First-principles data

Task: estimate the r2SCAN+U+rVV10 result for BrF2V [C2/m, #12].
Answer: net spin moment 0.00 μB per atom

Task: estimate the DFT-r2SCAN result for AlNaS3Zn [Cc, #9].
Answer: hydrostatic piezoelectric strain constant 1.6 pC/N, largest shear component of the piezoelectric tensor d_ij 13.7 pC/N, maximum thickness-shear electromechanical coupling coefficient k² 6.6 % and figure of merit for sensing in a substrate-clamped film 6.5 GV/m

Q: What does DFT-r2SCAN give for the (112) surface plane of As2CdMg2 [I41/acd, #142]?
A: The surface formation energy is 0.47 J/m^2.

Task: estimate the r2SCAN, of the electrons alone, at long wavelengths result for GeBrF [Pna21].
Answer: birefringence magnitude 0.100 and refractive index 1.893